Computed values

Compound	Symmetry	Method	Remark	Energy of mixing from Cs2GeCl3Br and Rb2GeCl3Br in the I4mm structure [meV/atom]
orthorhombic RbCsGeCl₃Br	Amm2	hybrid DFT (HSE06)	doubtful: the cell and its end members may not have kept one structure	1.649